DFT results

LaAsS (space group Pnma) | r2SCAN+rVV10 | density 5.68 g/cm³ | cohesive energy Ec 5.39 eV/atom